* InGeP [P63mc], -1.5% biaxial strain in the (11-20) plane: hybrid DFT (HSE06) computed band-gap energy 0.00 eV
* Fe7Pd [I4/mmm]: DFT (PBEsol) total magnetic moment per atom 2.27 μB per atom
* RhGa2Al6 [P-62m]: DFT (PBEsol) mean atomic volume 16.2 Å3/atom
* RhSn4 [P3121], at 1.5 GPa: DFT (PBEsol) mean atomic volume 22.4 Å3/atom
* Mg2Gd3In [Cmmm]: DFT (PBEsol) heat of formation -0.26 eV atom⁻¹
* B2 CuZr, +4.5% uniaxial strain along [111]: DFT (PBEsol) mean density of states in a window of roughly ±0.2 eV centred on EF 1.381 states/eV per atom, average Fermi velocity 2.972 10⁵ m/s, strain energy 11.07 meV/atom, tension-positive uniaxial stress 4.614 GPa
* SnPtS2Te2 [P2/m], +1.2% biaxial strain in the (001) plane: DFT (LDA) computed band-gap energy 0.00 eV
* Pb3Sb2O8 [C2/m], -3% biaxial strain in the (001) plane: r2SCAN+rVV10 lattice parameter a 10.66 Å, b lattice parameter 6.269 Å, c-axis length 7.962 Å, D_calc 8.106 g/cm3, avg. NN distance rNN 2.023 Å, smallest first-neighbour distance of antimony 1.899 Å; vs expt.: unstrained Pb3Sb2O8 (monimolite, Fd-3m): density 6.58 g/cm³ (293 K)
* In2TaNbO8 [P2]: mBJ 50th-percentile optical transition energy 8.864 eV
* Pd4Cu3Ge [I4/mmm], -1.2% biaxial strain in the (001) plane: r2SCAN-L computed band-gap energy 0.00 eV
* Rh2Ni [P-3m1]: PET-OMat-S (machine-learned potential) (remark: without LO-TO splitting) maximum zone-center phonon frequency (no LO-TO splitting) 252 1/cm
* Ta5Nb2 [I4/mmm], -3% biaxial strain in the (001) plane: DFT (PBEsol) mean atomic volume 17.1 Å3/atom
* InAlO3 [R3c], on the lattice of BiAlO3: DFT (r2SCAN) C44 67.94 GPa, νH 0.235, longitudinal sound speed in the polycrystalline material 6.436 km s⁻¹, transverse elastic wave velocity in the polycrystal 3.788 km s⁻¹, Debye temperature from elastic constants 560.4 K
* Ge5SiC4 [Cm]: PET-MAD-S 1.6 (machine-learned potential) (remark: without LO-TO splitting) maximum zone-center phonon frequency (no LO-TO splitting) 1067 1/cm
* SnPtS4 [P-4m2], +3% uniaxial strain along [001]: r2SCANh computed band-gap energy 2.25 eV
* Rb2K2CdBi2 [R-3m], -1% biaxial strain in the (10-10) plane: DFT (r2SCAN) CBM effective mass 0.20 m_0